Calculated properties

Crystal & Symmetry & Case & lab value & Functional & Result \\
\hline
tetragonal Co$_{4}$NiPtGa$_{6}$ & No. 139 & at 5 GPa & - & r²SCAN & atomic volume 11.9 Å³/atom \\
BaSr2Ga3 & P-1 & - & - & r²SCAN & ΔH$_{f}$ -0.48 eV atom⁻¹ \\
wurtzite indium antimonide & - & -1.5% biaxial strain in the (0001) plane & unstrained InSb (ZnS type, F-43m): band gap 0.17 eV (298 K) & TASK & calculated E$_{g}$^dir 0.372 eV \\
3R-MoSe2 & R3m & +0.5% uniaxial strain along [1-100] & - & LDA & softest optical mode frequency at q = 0 (negative if unstable) 167.6 cm⁻¹ \\